DFT results

formula & space group & case & theory & remark & result \\
\hline
bismuth ad-atom on a single freestanding sheet of 2H-phase MoSe$_2$ & - & - & r²SCAN+rVV10+SOC & its spin or shape changed in this method; such values missed their lab check & (0/+1) donor level above the valence band 0.21 eV; donor ionization energy (0/+1) 1.25 eV; position of the +1/0 defect transition level relative to E$_{vac}$ -5.27 eV; acceptor ionization energy (-1/0) 1.86 eV; (-1/0) acceptor level below the conduction band -0.39 eV; position of the 0/-1 defect transition level relative to E$_{vac}$ -3.62 eV \\
interstitial O in amorphous In-Ga oxide (In:Ga = 3:1) & - & at a site where it rests at charge 0 as a peroxide ion, with O bonded to In at 2.12 Å, In at 2.13 Å, In at 2.63 Å, and O bonded to In at 2.16 Å, In at 2.41 Å, In at 2.54 Å & HSE06 & a learned potential made the glass; not checked against measurements, and a related check on crystals missed; one site in one model & (-2/0) transition level above the valence band 1.70 eV \\
As$_2$Se$_3$ & C2/m, #12 & Mg interstitial (Mg$_{i}$) & DD-RSH-CAM & a lower state may be missing; this method missed its lab check & (0/+2) transition level above the valence band 0.93 eV; (0/+2) transition level below the conduction band 0.01 eV \\
zinc-blende CdS & - & B replacing S (BS) & HSE06 & - & (+1/+3) transition level above the valence band 1.45 eV; (+1/+3) transition level below the conduction band 0.66 eV; (-1/+1) transition level above the valence band 1.86 eV; (-1/+1) transition level below the conduction band 0.25 eV \\
substitutional defect Ge_W in an unsupported 2H-WS$_2$ sheet one monolayer thick & - & - & dielectric-dependent range-separated hybrid r²SCAN & such values missed their lab check & (-2/-1) double acceptor level above the valence band 2.41 eV; (-2/-1) double acceptor level below the conduction band 0.52 eV; position of the -1/-2 defect transition level relative to E$_{vac}$ -4.02 eV \\
O-site N in free-standing BiOCl single layer & - & - & r²SCAN+rVV10 & one charge is never the lowest in HSE06 (negative U); such values missed their lab check & acceptor ionization energy (-1/0) 0.44 eV; (-1/0) acceptor level below the conduction band 2.75 eV; position of the 0/-1 defect transition level relative to E$_{vac}$ -7.27 eV \\
Au adatom on freestanding monolayer 1T-HfS$_2$ & - & - & r²SCAN+rVV10+SOC & a shallow level, mostly set by the cell's size; depends on the cell's size; such values missed their lab check & (0/+1) donor level above the valence band 1.31 eV; donor ionization energy (0/+1) 0.25 eV; position of the +1/0 defect transition level relative to E$_{vac}$ -5.33 eV \\
an adatom of H on free-standing monolayer 2H-MoS2 & - & - & r²SCAN+rVV10+SOC & such values missed their lab check & (0/+1) donor level above the valence band 0.99 eV; donor ionization energy (0/+1) 0.74 eV; position of the +1/0 defect transition level relative to E$_{vac}$ -5.13 eV; acceptor ionization energy (-1/0) 1.79 eV; (-1/0) acceptor level below the conduction band -0.07 eV; position of the 0/-1 defect transition level relative to E$_{vac}$ -4.33 eV \\
monoclinic ZrO2 & P21/c & S on O's site, on the O site with 3 Zr neighbours at a mean 2.09 Å, net spin 0 μB at charge +6 and 1 μB at charge +5, in a metastable form at charge +5 & r2SCAN & it has rearranged away from the named sites; one charge is never the lowest (negative U); an unsure charge correction; this method missed its lab check & (+5/+6) transition level above the valence band 3.26 eV; (+5/+6) transition level below the conduction band 0.89 eV \\
zinc-blende GaP & F$\bar{4}$3m, #216 & vacancy–vacancy complex (VGa–VP), charge-state-specific ground-state geometry & r2SCAN & not checked against measurements & (-2/0) transition level above the valence band 0.68 eV; pressure coefficient of the (0/-2) transition level relative to the valence band maximum -70 meV/GPa; pressure derivative of the (0/-2) level depth below the conduction-band minimum 51 meV/GPa \\
ZnInGaO$_4$ & R3m, #160 & P replacing O (PO), at the 3a Wyckoff position with 3 Ga nearest neighbours, average distance 1.91 Å & DD-RSH-CAM & an unsure finite-size correction; the host's gap may be too wide; this method missed its lab check & (+1/+5) transition level above the valence band 3.06 eV; (+1/+5) transition level below the conduction band 1.40 eV \\
diamond cubic Si & Fd$\bar{3}$m, #227 & B interstitial (B$_{i}$), charge-state-specific ground-state geometry & HSE06 & - & (-1/+1) transition level above the valence band 0.88 eV; pressure coefficient of the (+1/-1) transition level relative to the valence band maximum 13 meV/GPa; pressure derivative of the (+1/-1) level depth below the conduction-band minimum -31 meV/GPa \\
monoclinic HfO$_2$ & P2$_1$/c, #14 & Ru replacing Hf (RuHf), N↑ − N↓ equivalent to 1 μB at q = -3 and 0 μB at q = -4, higher-lying local minimum at q = -3 & HISS & one charge is never the lowest (negative U); this method missed its lab check & (-4/-3) transition level above the valence band 5.67 eV; (-4/-3) transition level below the conduction band 0.91 eV \\
O_i in a-In-Ga-Zn-O (In:Ga:Zn = 2:1:2) & - & at a site where it rests at charge 0 as a peroxide ion, with O bonded to Zn at 1.99 Å, Zn at 2.05 Å, and O bonded to Ga at 2.10 Å, In at 2.24 Å, Zn at 2.25 Å & r2SCAN & a learned potential made the glass; not checked against measurements, and a related check on crystals missed; one site in one model & (-2/0) transition level above the valence band 0.55 eV \\
alpha-Al$_2$O$_3$ & - & Si replacing Al (SiAl), charge-state-specific ground-state geometry & DD-r²SCAN & not checked against measurements & (-1/+1) transition level above the valence band 8.44 eV; pressure coefficient of the (+1/-1) transition level relative to the valence band maximum 36 meV/GPa; pressure derivative of the (+1/-1) level depth below the conduction-band minimum 14 meV/GPa \\
B-Ta$_2$O$_5$ & - & Zr replacing Ta (ZrTa) & HSE06 & less sure for a partly filled d or f shell; the host's gap is unsure & (-1/+1) transition level above the valence band 0.96 eV; (-1/+1) transition level below the conduction band 3.80 eV \\
N on Cl's site in free-standing monolayer ZrNCl (β) & - & - & rev-vdW-DF2 & such values missed their lab check & (+1/+2) double donor level above the valence band -0.24 eV; (+1/+2) double donor level below the conduction band 2.15 eV; position of the +2/+1 defect transition level relative to E$_{vac}$ -7.12 eV; (0/+1) donor level above the valence band 0.68 eV; donor ionization energy (0/+1) 1.23 eV; position of the +1/0 defect transition level relative to E$_{vac}$ -6.20 eV \\
wurtzite GaN & P63mc & F on N's site, net spin 0 μB at charge +2 and 1 μB at charge +1 & HISS & one charge is never the lowest (negative U); this method missed its lab check & (+1/+2) double donor level above the valence band 3.39 eV; (+1/+2) double donor level below the conduction band 0.66 eV \\
titanium adatom on free-standing monolayer hexagonal BN & - & - & HSE06 & the electrons may not be bound; such values missed their lab check & acceptor ionization energy (-1/0) 5.90 eV; position of the 0/-1 defect transition level relative to E$_{vac}$ -0.67 eV \\
fluorite CaF$_2$ & - & Al replacing Ca (AlCa) & HSE06 & the host's gap may be too narrow; this method missed its lab check & (-1/+1) transition level above the valence band 7.95 eV; (-1/+1) transition level below the conduction band 1.49 eV \\
cubic BAs & F-43m & interstitial H, in its lowest form at each charge & HSE06 & not checked against measurements & (0/+1) donor level above the valence band 0.63 eV; pressure coefficient of the (+1/0) transition level relative to the valence band maximum 7 meV/GPa; pressure derivative of the (+1/0) level depth below the conduction-band minimum -13 meV/GPa \\
4H-SiC & P63mc & interstitial F next to interstitial O, in its lowest form at each charge & HSE06 & not checked against measurements & (-1/+1) transition level above the valence band 1.10 eV; pressure coefficient of the (+1/-1) transition level relative to the valence band maximum 0 meV/GPa; pressure derivative of the (+1/-1) level depth below the conduction-band minimum 3 meV/GPa \\
ScAl$_7$N$_8$ & Cm, #8 & Ba replacing Sc (BaSc), chemically ordered alloy & HSE06 & the host's gap may be too narrow; not checked against measurements & (+1/+2) double donor level above the valence band 0.67 eV; (+1/+2) double donor level below the conduction band 4.70 eV; (0/+1) donor level above the valence band 1.25 eV; donor ionization energy (0/+1) 4.12 eV; acceptor ionization energy (-1/0) 1.89 eV; (-1/0) acceptor level below the conduction band 3.49 eV \\
cubic Sc$_2$O$_3$ & - & B replacing Sc (BSc), Wyckoff 24d, CN = 6 (O), d$_{avg}$ = 2.12 Å & G₀W₀@r²SCAN + r²SCAN relaxation energies & the carriers may be the host's own; a charge may not be stable; the host's gap may be too narrow; the carriers probably lie mostly on the host's atoms; not converged with the cell's size; not checked against measurements & (+3/+4) transition level above the valence band 0.99 eV \\
O-site N dopant in amorphous InGaZnO (In/Ga/Zn = 4/1/1) & - & on a fourfold-coordinated O site with In neighbors at 2.14, 2.18, 2.24 and 2.40 Å in the defect-free host & r2SCAN & a learned potential made the glass; not checked against measurements, and a related check on crystals missed; one site in one model & (-1/+1) transition level above the valence band 0.58 eV \\
one extra Bi atom in organosilicate glass (SiCOH) with a 1:1 methyl:Si ratio & - & energetically preferred site of each cell, arithmetic mean over cells & r²SCAN+rVV10 on r²SCAN geometries & not checked against measurements; the glass is a bond-switching model & (+1/+2) double donor level above the valence band 0.54 eV; (0/+1) donor level above the valence band 2.26 eV; acceptor ionization energy (-1/0) 4.56 eV \\
F on P's site in free-standing monolayer phosphorene & - & - & rev-vdW-DF2 & such values missed their lab check & acceptor ionization energy (-1/0) 1.22 eV; (-1/0) acceptor level below the conduction band -0.43 eV; position of the 0/-1 defect transition level relative to E$_{vac}$ -3.94 eV \\
rutile TiO$_2$ & P4$_2$/mnm, #136 & Pd replacing Ti (PdTi) & DD-RSH-CAM & less sure for a partly filled d or f shell; a charge may not be stable & acceptor ionization energy (-1/0) 2.01 eV; (-1/0) acceptor level below the conduction band 2.06 eV; (-2/-1) double acceptor level above the valence band 2.14 eV; (-2/-1) double acceptor level below the conduction band 1.94 eV \\
vacant Sn site in free-standing monolayer 1T-SnSe$_2$ & - & - & r²SCAN+rVV10 & the same atoms are lower as another defect; such values missed their lab check & (+1/+2) double donor level above the valence band 0.25 eV; (+1/+2) double donor level below the conduction band 0.85 eV; position of the +2/+1 defect transition level relative to E$_{vac}$ -6.08 eV; (0/+1) donor level above the valence band 0.13 eV; donor ionization energy (0/+1) 0.97 eV; position of the +1/0 defect transition level relative to E$_{vac}$ -6.20 eV \\
ZB GaAs & - & N–vacancy complex (NAs–VAs), charge-state-specific ground-state geometry & HSE06 & - & (+1/+3) transition level above the valence band 0.12 eV \\
HfZrO$_4$ & P$\bar{1}$, #2 & Ga replacing Hf (GaHf), chemically ordered alloy & DD-RSH-CAM & not converged with the cell's size; the carriers may be the host's own; a charge may not be stable; this method missed its lab check & (-2/-1) double acceptor level above the valence band 6.11 eV; (-2/-1) double acceptor level below the conduction band 0.41 eV \\
cubic perovskite SrTiO$_3$ & - & Si replacing Sr (SiSr) & HSE06 & the perfect host is probably unstable at 0 K; the host's gap is unsure & (0/+2) transition level above the valence band 3.25 eV; (0/+2) transition level below the conduction band 0.08 eV \\